First-principles data

α-Al2O3 in R-3c, N on O's site next to a vacancy of O, charge +1, C1 symmetry, local vibrational mode: the only one | HSE06 at r2SCAN's lattice (remark: its lab check passed, but had no case like this) | harmonic frequency 933 1/cm
α-cristobalite SiO2(101) with a single-silanol density of 4.9 nm⁻², band of the O-H stretch of hydrogen-bonded OH bonded to Si (the higher in wavenumber of 2 such; one mode per cell) at the reacting site after the step O-H* + SiPh(OMe)3 → O-SiPh(OMe)2* + MeOH, 1.6 nm² cell | DFT (PBEsol) (remark: such values missed their lab check in r2SCAN+rVV10; the product may have lower forms) | harmonic vibrational frequency 3334 1/cm
Ge(100)-(2×1), with one OH and one H on each dimer, and every OH on the same side of the row, band of the antisymmetric C-H stretch of CH3 bonded to C (6 modes per cell) at the reacting site after the step O-H* + Hf(NEtMe)4 → O-Hf(NEtMe)3* + HNEtMe, 1.3 nm² cell | DFT (PBEsol) (remark: the product may have lower forms) | mean harmonic wavenumber weighted by IR intensity 3023 1/cm
Si(100)-(2×1), with one OH and one H on each dimer, and every OH on the same side of the row, band of the rock of CH3 bonded to Si (mixed with the antisymmetric Si-C stretch of CH3 bonded to Si; the 3rd highest in wavenumber of 3 such; 3 modes per cell) at the reacting site after the step O-H* + SiMe3(NMe2) → O-SiMe3* + HNMe2, 1.2 nm² cell | rev-vdW-DF2 (remark: the product may have lower forms) | mean harmonic wavenumber weighted by IR intensity 673 1/cm
β-Si3N4 in P63/m, C on Si's site next to O on N's site, charge -1, C1 symmetry, local vibrational mode: the highest of 2, mainly a stretch of N-C, in a phonon gap | RPBE at r2SCAN's lattice (remark: its lab check passed, but had no case like this) | harmonic frequency 844 1/cm
hydroxylated bixbyite-type In2O3(111) (3.4 bridging OH nm⁻²), band of the skeletal bend at Si bonded to three C and O (mixed with the skeletal bend at In bonded to six O; antisymmetric In-O stretch of O bonded to two In and Si; the higher in wavenumber of 2 such; one mode per cell) at the reacting site after the step O-H* + SiMe3(NMe2) → O-SiMe3* + HNMe2, 1.8 nm² cell | rev-vdW-DF2 (remark: such values missed their lab check in r2SCAN+rVV10; the product may have lower forms; less sure, as it couples to atoms that were held) | harmonic vibrational frequency 363 1/cm
hydroxylated monoclinic HfO2(-111) with terminal and bridging OH densities of 2.3 and 2.3 nm⁻² respectively, loss peak (mostly the O-H stretch of hydrogen-bonded OH bonded to two Hf) in the infrared difference spectrum (after less before, reacting groups only, field normal to the surface, 20 cm-1 line width) of the step O-H* + SiMe2(NMe2)2 → O-SiMe2(NMe2)* + HNMe2, 1.3 nm² cell | r2SCAN+rVV10 (remark: such values missed their lab check in r2SCAN+rVV10; the product may have lower forms) | harmonic vibrational frequency 3112 1/cm
4H-silicon carbide, N_{i}, 4H polytype, charge -1, C1 symmetry, local vibrational mode: the 2nd highest of 2 | PBEsol at r2SCAN's lattice (remark: may lie within the host's longitudinal optical band) | harmonic frequency 972 1/cm
MgO (magnesium oxide), H_{i}-B_{Mg} complex, charge 0, C3v symmetry, local vibrational mode: the 3rd highest of 4 | PBEsol at r2SCAN's lattice (remark: its lab check passed, but had no case like this) | harmonic frequency 849 1/cm
2H-MoS2 in P63/mmc, N on S's site, 2H polytype, at the measured lattice, charge 0, C3v symmetry, local vibrational mode: the 2nd highest of 3, 2-fold degenerate | RPBE | harmonic frequency 548 1/cm
Cu(111) with no preadsorbed species, band of the Cu-S stretch of S bonded to C and two Cu (mixed with the skeletal bend at S bonded to C and two Cu; skeletal bend at CH2 bonded to C and S; one mode per cell) at the reacting site after the step EtSH → SEt* + H* (EtSH dissociates at a bond to H), 0.9 nm² cell | r2SCAN+rVV10 (remark: such values missed their lab check in r2SCAN+rVV10; the product may have lower forms) | harmonic vibrational frequency 355 1/cm | harmonic wavenumber with deuterium substituted for hydrogen 333 1/cm
monoclinic ZrO2 in P21/c, N on O's site next to N on O's site, charge +4, at a 3-fold site of O, C1 symmetry, local vibrational mode: the only one, mainly a stretch of N-N | PBEsol at r2SCAN's lattice (remark: its lab check passed, but had no case like this) | harmonic frequency 2173 1/cm
GaN(10-10) fully covered with Ga–NH2 and N–H groups (one adsorbate per top-layer Ga or N), band of the bend of NH bonded to three Ga (12 modes per cell), 1.0 nm² cell | DFT (PBEsol) | mean harmonic wavenumber weighted by IR intensity 995 1/cm
Ru(0001) with no preadsorbed species, band of the skeletal bend at CH bonded to two C and Ru (mixed with the skeletal bend at C bonded to two C and N; 2 modes per cell) at the reacting site after the step aniline → NHPh* + H* (aniline dissociates at a bond to H), 1.0 nm² cell | rev-vdW-DF2 (remark: such values missed their lab check in r2SCAN+rVV10; the product may have lower forms) | mean harmonic wavenumber weighted by IR intensity 540 1/cm
H-terminated Si0.5Ge0.5(100)-(2×1) (one H per dimer atom), band of the Ge-H stretch of GeH bonded to two Ge and Si (one mode per cell) at the reacting site before the step Si-H* + Hf(NMe2)4 → Si-Hf(NMe2)3* + HNMe2, 1.2 nm² cell | DFT (PBEsol) (remark: one random arrangement of the alloy) | harmonic vibrational frequency 2002 1/cm
β-gallium oxide, O_{i}-H_{i} complex, charge +1, at a 3-fold site of O, C1 symmetry, local vibrational mode: the 3rd highest of 4, mainly a stretch of O-O | RPBE at r2SCAN's lattice (remark: its lab check passed, but had no case like this) | harmonic frequency calculated in the 80-atom host supercell with one k-point 1016 1/cm
hydroxylated wurtzite ZnO(10-10), with 3.0 terminal OH, 3.0 bridging OH and 3.0 H2O per nm², band of the torsion of OH bonded to Zn (4 modes per cell), 1.3 nm² cell | rev-vdW-DF2 (remark: such values missed their lab check in r2SCAN+rVV10) | mean harmonic wavenumber weighted by IR intensity 443 1/cm